Hf1 O5 Pb1 Si1 [No. 15], +1.5% (100) biaxial strain, out-of-plane dimension fixed / r²SCAN (remark: doubtful) / electron band mass 1.40 m_0
Cu3 Na1 Te2 [No. 166] / HSE06 (remark: doubtful: this method may have relaxed the cell to another structure than the given one) / calculated band-gap energy 1.05 eV
Ga2 O4 Ta1 [No. 74] / CHGNet 0.3.0 (machine-learned potential) (remark: doubtful: it relaxed to a cell whose proportions differ from the given one's by over 8%; without LO-TO splitting) / highest-frequency Γ mode without LO–TO splitting 611 cm^-1
TaMn2In [P4/mmm] / PET-OMat-S (machine-learned potential) / E_f 0.01 eV/atom
Ba1 Na1 Nb1 O6 Sn1 [No. 216] / PBEsol / E_f -2.47 eV/atom
Mn2HgGa [P4/mmm], on the lattice of Mn2ZnGa / MS-B86bl / magnetization M 1.32 μB per atom
PdAuSn4 [P4/mmm] / HSE06 / near-Fermi-level density of states (DOS, window half-width ≈ 0.2 eV) 0.309 states/eV per atom
NbV5C4 [P4/m] / SevenNet-l3i5 (machine-learned potential) / E_f -0.26 eV/atom
Ni1 Pt5 [No. 123], ferromagnetic / HISS / near-Fermi-level density of states (DOS, window half-width ≈ 0.4 eV) 0.448 states/eV per atom / spin polarisation near the Fermi level -46.47 % / max. atomic spin moment ms 1.341 μB
ordered Y2HfAs2.5P0.5 [No. 8] / PBEsol / volume per atom 21.7 Å³/atom
Hf3 N1 P1 [No. 63] / r²SCAN / E_f -1.47 eV/atom
Gd1 Nb1 O4 [No. 15], biaxial ε∥ = +2%, (001) plane / SevenNet-0 (machine-learned potential) / strain energy 3.500 meV per atom / half-trace of the in-plane stress tensor (compression negative) 1.728 GPa